Task: estimate the GGA-PBEsol result for nonstoichiometric perovskite SrTiO₃ missing 1 Ti and 2 O per 4-formula-unit supercell (lowest arrangement found, stress-free) (remark: not checked against measurements).
Answer: energy relative to 0.75 perovskite SrTiO3 + 0.25 rock-salt SrO 547.5 meV per formula unit